| Crystal | Symmetry | Case | Functional | Remark | Result |
|---|---|---|---|---|---|
| rutile O2Sn(101) surface | - | film 10.7 angstroms in thickness | WC | doubtful: it includes the strain energy of another functional's geometry | surface energy 1.58 J/m² |
| Bi3SbO6 | Pc | - | DFT-HSE06 | doubtful: it includes the strain energy of another functional's geometry | mixing energy relative to Bi2O3 and Sb2O3 in the P21/c structure 7.458 meV per atom |